{"compound": "bare α-Al₂O₃(0001) slab", "system": "ordered monolayer of the phosphonic acid C4H11O3P (R-PO(OH)2 → RPO3H* + H*, R = butyl, H* on a surface anion), molecules packed at 2.56 per nm², 1 to a cell", "method": "r2SCAN+rVV10 on rev-vdW-DF2 geometries", "remark": "this kind of calculation missed its lab check; such changes were mostly too negative; protons moved, so the layer isn't quite the equation's product; includes a rearrangement of the surface", "coating-induced vacuum level shift without band bending [eV]": -0.38}